{"formula": "ZrSiO4", "sg": "I41/amd", "case": "vacancy of Si, net spin 2 μB at charge 0 and 1 μB at charge -1", "xc": "DFT-r2SCAN", "remark": "the same atoms are lower as another defect; such barriers missed their lab check, and real ones can be far lower", "Marcus barrier for electron capture in charge state 0 [eV]": 1.37, "classical hole capture barrier at charge -1 from the configuration coordinate diagram [eV]": 0.09, "nonradiative hole capture barrier in the Marcus approximation, charge state -1 before capture [eV]": 0.02}
{"formula": "alpha-quartz SiO2", "sg": "P3221, trigonal", "case": "substitutional magnesium on the silicon site adjacent to interstitial lithium, net spin 1 μB at charge 0 and 0 μB at charge -1", "xc": "HISS", "remark": "the carrier changes its orbital on the way; such barriers missed their lab check, and real ones can be far lower", "nonradiative hole capture barrier in the Marcus approximation, charge state -1 before capture [eV]": 0.22}
{"formula": "rutile SnO2", "case": "substitutional copper on the tin site, net spin 4 μB at charge +1 and 3 μB at charge 0, in a metastable form at charge 0", "xc": "HISS", "remark": "the spin is unsure; a real capture probably passes through an excited state; such barriers missed their lab check, and real ones can be far lower", "Marcus barrier for electron capture in charge state +1 [eV]": 0.68, "classical hole capture barrier at charge 0 from the configuration coordinate diagram [eV]": 0.00, "nonradiative hole capture barrier in the Marcus approximation, charge state 0 before capture [eV]": 0.00}
{"formula": "4H-SiC", "sg": "P63mc", "case": "Mg on Si's site next to Mg on Si's site, on the hexagonal site of Si and the quasi-cubic site of Si, net spin 3 μB at charge -1 and 2 μB at charge -2, in a metastable form at charge -2", "xc": "DD-r2SCAN", "remark": "the spin is unsure; the pair isn't bound at some charges; the carrier changes its orbital on the way; such barriers missed their lab check, and real ones can be far lower", "Marcus barrier for electron capture in charge state -1 [eV]": 2.14, "nonradiative hole capture barrier in the Marcus approximation, charge state -2 before capture [eV]": 0.46}
{"formula": "rutile GeO2", "sg": "P42/mnm, tetragonal", "case": "substitutional tantalum on the germanium site, net spin 0 μB at charge +1 and 1 μB at charge 0", "xc": "DFT-r2SCAN", "remark": "one charge would lose its carrier to a band; from an extrapolated curve; such barriers missed their lab check, and real ones can be far lower", "Marcus barrier for electron capture in charge state +1 [eV]": 0.34, "nonradiative hole capture barrier in the Marcus approximation, charge state 0 before capture [eV]": 1.65}
{"formula": "sphalerite (ZnS)", "case": "substitutional nitrogen on the sulfur site, net spin 1 μB at charge +2 and 0 μB at charge +1", "xc": "DD-r2SCAN", "remark": "it has rearranged away from the named sites; from an extrapolated curve; such barriers missed their lab check, and real ones can be far lower", "Marcus barrier for electron capture in charge state +2 [eV]": 1.93, "nonradiative hole capture barrier in the Marcus approximation, charge state +1 before capture [eV]": 0.09}
{"formula": "corundum (Al2O3)", "case": "substitutional zinc on the aluminum site adjacent to interstitial hydrogen, net spin 0 μB at charge 0 and 1 μB at charge -1, in a metastable form at charge 0", "xc": "DFT-HSE06", "remark": "one charge is never the lowest (negative U); other motions may carry the capture; one vibration describes it poorly; from an extrapolated curve; such barriers missed their lab check, and real ones can be far lower", "nonradiative hole capture barrier in the Marcus approximation, charge state -1 before capture [eV]": 0.40}
{"formula": "cubic diamond (C)", "case": "substitutional aluminum adjacent to interstitial hydrogen, net spin 0 μB at charge 0 and 1 μB at charge -1", "xc": "DFT-HSE06", "remark": "the pair isn't bound at some charges; other motions may carry the capture; one vibration describes it poorly; from an extrapolated curve; such barriers missed their lab check, and real ones can be far lower", "nonradiative hole capture barrier in the Marcus approximation, charge state -1 before capture [eV]": 0.50}
{"formula": "c-Si", "case": "substitutional tellurium adjacent to interstitial oxygen, net spin 0 μB at charge +2 and 1 μB at charge +1", "xc": "DD-r2SCAN", "remark": "such barriers missed their lab check, and real ones can be far lower", "Marcus barrier for electron capture in charge state +2 [eV]": 1.02, "classical hole capture barrier at charge +1 from the configuration coordinate diagram [eV]": 2.50}
{"formula": "beta-Si3N4", "case": "substitutional germanium on the silicon site adjacent to substitutional hafnium on the silicon site, net spin 1 μB at charge -1 and 0 μB at charge -2, in a metastable form at charge -1", "xc": "DD-r2SCAN", "remark": "it has rearranged away from the named sites; one charge is never the lowest (negative U); one vibration describes it poorly; such barriers missed their lab check, and real ones can be far lower", "Marcus barrier for electron capture in charge state -1 [eV]": 0.57, "nonradiative hole capture barrier in the Marcus approximation, charge state -2 before capture [eV]": 0.77}
{"formula": "beta-Ga2O3", "case": "gallium vacancy adjacent to interstitial hydrogen, on the Ga site with 4 O neighbours at a mean 1.84 Å, net spin 2 μB at charge 0 and 1 μB at charge -1, in a metastable form at charge 0", "xc": "DD-r2SCAN", "remark": "one charge is never the lowest (negative U); the spin is unsure; the carrier changes its orbital on the way; the host also self-traps holes; such barriers missed their lab check, and real ones can be far lower", "nonradiative hole capture barrier in the Marcus approximation, charge state -1 before capture [eV]": 0.02}
{"formula": "monoclinic HfO2", "sg": "P21/c, monoclinic", "case": "substitutional niobium on the hafnium site adjacent to interstitial hydrogen, net spin 0 μB at charge 0 and 1 μB at charge -1", "xc": "DD-r2SCAN", "remark": "such barriers missed their lab check, and real ones can be far lower", "Marcus barrier for electron capture in charge state 0 [eV]": 0.26}
{"formula": "rutile TiO2", "case": "substitutional rhenium on the titanium site, net spin 2 μB at charge +1 and 3 μB at charge 0, in a metastable form at charge +1", "xc": "DFT-r2SCAN", "remark": "depends on the cell's size; the host also self-traps holes; such barriers missed their lab check, and real ones can be far lower", "nonradiative hole capture barrier in the Marcus approximation, charge state 0 before capture [eV]": 0.50}
{"formula": "HfZrO4", "sg": "Pc, monoclinic", "case": "native oxygen interstitial, net spin 0 μB at charge 0 and 1 μB at charge -1", "xc": "DD-r2SCAN", "remark": "a lower electronic state was found; one charge is never the lowest (negative U); the host also self-traps holes; from an extrapolated curve; such barriers missed their lab check, and real ones can be far lower", "nonradiative hole capture barrier in the Marcus approximation, charge state -1 before capture [eV]": 0.01}
{"formula": "wurtzite ZnO", "sg": "P63mc", "case": "Si on Zn's site next to a vacancy of O, net spin 1 μB at charge +3 and 0 μB at charge +2", "xc": "DD-r2SCAN", "remark": "one charge is never the lowest (negative U); the pair isn't bound at some charges; such barriers missed their lab check, and real ones can be far lower", "Marcus barrier for electron capture in charge state +3 [eV]": 0.07, "classical hole capture barrier at charge +2 from the configuration coordinate diagram [eV]": 0.11, "nonradiative hole capture barrier in the Marcus approximation, charge state +2 before capture [eV]": 0.11}
{"formula": "tungstenite (WS2)", "sg": "P63/mmc, hexagonal", "case": "interstitial hydrogen, net spin 1 μB at charge 0 and 0 μB at charge -1", "xc": "DD-r2SCAN", "remark": "such barriers missed their lab check, and real ones can be far lower", "Marcus barrier for electron capture in charge state 0 [eV]": 0.13, "nonradiative hole capture barrier in the Marcus approximation, charge state -1 before capture [eV]": 2.50}